DD-RSH-CAM predicts that a tungsten interstitial defect in ferroelectric orthorhombic ZrO2 (remark: this charge state isn't settled) has a shortest W–O bond length, q = 0 of 2.09 Å. r²SCAN gives interstitial W in Pb2ZrTiO6 (R3m) a shortest W–O bond length, q = +6 of 1.86 Å, a shortest W–O bond length, q = +2 of 2.05 Å, a shortest W–O bond length, q = +1 of 2.12 Å, a shortest W–O bond length, q = 0 of 2.11 Å, a shortest W–O bond length, q = -1 of 2.14 Å and a shortest W–O bond length, q = -2 of 2.17 Å. HSE06 predicts that W on Al's site in YAG (Y3Al5O12) (Ia-3d) (on the 16a site with 6 O neighbours at a mean 1.92 Å) has a shortest W–O bond length, q = +3 of 1.90 Å, a Δr(W) from the lattice site, q = +3 of 0.00 Å, a shortest W–O bond length, q = +2 of 1.92 Å, a Δr(W) from the lattice site, q = +2 of 0.00 Å, a shortest W–O bond length, q = +1 of 2.00 Å and a Δr(W) from the lattice site, q = +1 of 0.00 Å. r²SCAN predicts that tungsten replacing lanthanum in hexagonal La2O3 (No. 164) has a shortest W–O bond length, q = +3 of 1.94 Å, a Δr(W) from the lattice site, q = +3 of 0.23 Å, a shortest W–O bond length, q = +2 of 1.92 Å, a Δr(W) from the lattice site, q = +2 of 0.24 Å, a shortest W–O bond length, q = 0 of 1.88 Å and a Δr(W) from the lattice site, q = 0 of 0.94 Å.